First-principles data

Sc5Rh4Al (P4/mmm) / r2SCAN / mean Bader basin volume (Sc) 10.5 Å³ / mean Bader basin volume (Rh) 23.6 Å³ / mean Bader basin volume (Al) 23.9 Å³
orthorhombic In₃AuLa₆ (#58) / r2SCAN / mean Bader basin volume (La) 27.6 Å³ / mean Bader basin volume (Au) 34.0 Å³ / mean Bader basin volume (In) 42.0 Å³
monoclinic NpAcNa₂O₆ (#14) / r2SCAN / mean Bader basin volume (Na) 8.7 Å³ / mean Bader basin volume (Ac) 22.6 Å³ / mean Bader basin volume (Np) 13.2 Å³ / mean Bader basin volume (O) 16.2 Å³
monoclinic Au₄CuMg (#12) / r2SCAN / mean Bader basin volume (Mg) 5.4 Å³ / mean Bader basin volume (Cu) 11.9 Å³ / mean Bader basin volume (Au) 20.4 Å³
triclinic C₂₀H₂₀I₃N₄O₂Re (#2) / r2SCAN+rVV10 / mean Bader basin volume (N) 12.4 Å³ / mean Bader basin volume (H) 6.3 Å³ / mean Bader basin volume (Re) 11.2 Å³ / mean Bader basin volume (C) 11.4 Å³ / mean Bader basin volume (O) 16.3 Å³ / mean Bader basin volume (I) 51.1 Å³
Nb2NiTe5 (Cmcm) / r2SCAN+rVV10 / mean Bader basin volume (Ni) 13.7 Å³ / mean Bader basin volume (Nb) 15.0 Å³ / mean Bader basin volume (Te) 34.2 Å³
hexagonal Ga₃La₇ (#186) / r2SCAN / mean Bader basin volume (La) 31.7 Å³ / mean Bader basin volume (Ga) 35.5 Å³
triclinic MgCrO₄·5H₂O (#2) / r2SCAN+rVV10 / mean Bader basin volume (Mg) 4.6 Å³ / mean Bader basin volume (Cr) 7.2 Å³ / mean Bader basin volume (O) 17.2 Å³ / mean Bader basin volume (H) 1.8 Å³
YCoRh2B (P4/mmm) / r2SCAN / mean Bader basin volume (Y) 13.3 Å³ / mean Bader basin volume (Co) 13.2 Å³ / mean Bader basin volume (Rh) 18.1 Å³ / mean Bader basin volume (B) 7.2 Å³
orthorhombic VCoSe₃ (#40) / r2SCAN+rVV10 / mean Bader basin volume (Co) 12.6 Å³ / mean Bader basin volume (V) 9.9 Å³ / mean Bader basin volume (Se) 27.9 Å³
triclinic CoMn₂Fe₃P₆O₂₄ (#1) / r2SCAN+U / mean Bader basin volume (Co) 7.8 Å³ / mean Bader basin volume (Mn) 9.2 Å³ / mean Bader basin volume (Fe) 7.6 Å³ / mean Bader basin volume (P) 2.8 Å³ / mean Bader basin volume (O) 14.9 Å³
cubic InO₂H (#198) / r2SCAN / mean Bader basin volume (In) 11.8 Å³ / mean Bader basin volume (O) 12.6 Å³ / mean Bader basin volume (H) 1.2 Å³
monoclinic In₂Cd₃Te₆ (#5) / r2SCAN+rVV10 / mean Bader basin volume (Cd) 24.5 Å³ / mean Bader basin volume (In) 24.6 Å³ / mean Bader basin volume (Te) 43.6 Å³
hexagonal SnCdNa₂ (#194) / r2SCAN / mean Bader basin volume (Na) 11.3 Å³ / mean Bader basin volume (Cd) 35.4 Å³ / mean Bader basin volume (Sn) 51.0 Å³
GdCuSi2 (Cmcm) / r2SCAN / mean Bader basin volume (Gd) 17.2 Å³ / mean Bader basin volume (Cu) 14.0 Å³ / mean Bader basin volume (Si) 18.5 Å³
rhombohedral Sn₂InTlBr₆ (#146) / r2SCAN+rVV10 / mean Bader basin volume (Tl) 33.4 Å³ / mean Bader basin volume (In) 33.1 Å³ / mean Bader basin volume (Sn) 26.1 Å³ / mean Bader basin volume (Br) 37.0 Å³
orthorhombic Sc₂As (#62) / r2SCAN / mean Bader basin volume (Sc) 14.3 Å³ / mean Bader basin volume (As) 31.3 Å³
orthorhombic NiSc₃ (#71) / r2SCAN / mean Bader basin volume (Sc) 15.4 Å³ / mean Bader basin volume (Ni) 29.5 Å³
hexagonal VZr₆As₂ (#189) / r2SCAN / mean Bader basin volume (Zr) 17.8 Å³ / mean Bader basin volume (V) 21.9 Å³ / mean Bader basin volume (As) 25.8 Å³
monoclinic IrSrO₃ / r2SCAN / mean Bader basin volume (Sr) 15.7 Å³ / mean Bader basin volume (Ir) 12.3 Å³ / mean Bader basin volume (O) 11.8 Å³
tetragonal Ag₂Pd₆Mg (#136) / r2SCAN / mean Bader basin volume (Mg) 5.5 Å³ / mean Bader basin volume (Pd) 16.9 Å³ / mean Bader basin volume (Ag) 16.3 Å³
La2Pd3CuSb4 (P-4m2) / r2SCAN / mean Bader basin volume (La) 23.6 Å³ / mean Bader basin volume (Pd) 21.3 Å³ / mean Bader basin volume (Cu) 15.9 Å³ / mean Bader basin volume (Sb) 25.1 Å³
tetragonal Ru₂TaSc (#123) / r2SCAN / mean Bader basin volume (Sc) 9.3 Å³ / mean Bader basin volume (Ta) 14.2 Å³ / mean Bader basin volume (Ru) 20.0 Å³
tetragonal CaAlCmO₄ (#107) / r2SCAN / mean Bader basin volume (Ca) 11.4 Å³ / mean Bader basin volume (Al) 3.0 Å³ / mean Bader basin volume (Cm) 16.3 Å³ / mean Bader basin volume (O) 12.7 Å³
trigonal PuMnTlBr₆ (#163) / r2SCAN+U / mean Bader basin volume (Tl) 34.6 Å³ / mean Bader basin volume (Mn) 12.5 Å³ / mean Bader basin volume (Pu) 21.7 Å³ / mean Bader basin volume (Br) 40.9 Å³
trigonal CoLiK₂Cl₆ (#164) / r2SCAN+U+rVV10 / mean Bader basin volume (K) 21.7 Å³ / mean Bader basin volume (Li) 3.3 Å³ / mean Bader basin volume (Co) 8.6 Å³ / mean Bader basin volume (Cl) 28.8 Å³
rhombohedral LuInB₂O₆ (#148) / r2SCAN / mean Bader basin volume (Lu) 11.8 Å³ / mean Bader basin volume (In) 11.4 Å³ / mean Bader basin volume (B) 1.5 Å³ / mean Bader basin volume (O) 13.8 Å³
monoclinic Zn₂AuCu₆ (#12) / r2SCAN / mean Bader basin volume (Cu) 11.9 Å³ / mean Bader basin volume (Au) 18.7 Å³ / mean Bader basin volume (Zn) 11.6 Å³
tetragonal CuCrTi₂ (#123) / r2SCAN / mean Bader basin volume (Ti) 11.3 Å³ / mean Bader basin volume (Cr) 17.6 Å³ / mean Bader basin volume (Cu) 17.8 Å³
orthorhombic ordered SrIn₀.₂₅Al₀.₇₅ (#25) / r2SCAN / mean Bader basin volume (Sr) 24.3 Å³ / mean Bader basin volume (In) 49.9 Å³ / mean Bader basin volume (Al) 43.1 Å³
triclinic Fe₂Mn₁₃ (#2) / r2SCAN / mean Bader basin volume (Mn) 14.1 Å³ / mean Bader basin volume (Fe) 14.5 Å³
orthorhombic Bi₂ZnSr₂ (#36) / r2SCAN+rVV10 / mean Bader basin volume (Sr) 21.7 Å³ / mean Bader basin volume (Zn) 20.9 Å³ / mean Bader basin volume (Bi) 51.0 Å³